Computed values

At the PBEsol level, the (11-20) facet of InCuGa2O4 (P-6m2) (4.5 Å film) shows a surface energy σ of 1.20 J/m².
At the r2SCAN level, the (110) facet of Mg5Rh4Pt (P4/mmm) (4.4 Å film) shows a surface energy σ of 1.60 J/m².